DFT results

Mn4BC (I422) | DFT-PBEsol | softest optical mode frequency at q = 0 (negative if unstable) -128.7 cm-1
Sn2Cd2Se3Te (Pm), on the lattice of Zn2Cd2Se3Te | SevenNet-l3i5 (machine-learned potential) | softest optical mode frequency at q = 0 (negative if unstable) 11.49 cm-1